a free-standing (101) film of 6 cation layers cut from anatase (I41/amd) TiO2, 2×1 cell, bare, doped with 1 Hf for Ti per 39 Å² cell, dopants in the middle layers / LDA on r2SCAN+rVV10 geometries (remark: not checked against measurements) / solution energy (taking up monoclinic HfO2 and giving off rutile TiO2): 0.519 eV per Hf / absolute change on doping in the vacuum-level difference between the two faces: 0.08 eV
the gas-phase ligand exchange SiF4 + BCl3 → SiClF3 + BCl2F / PBE0-D3(BJ)//ωB97X-D3(BJ) (remark: not checked against measurements) / enthalpic barrier at 298 K from infinitely separated reactants along the singlet reaction path: 108.6 kJ mol⁻¹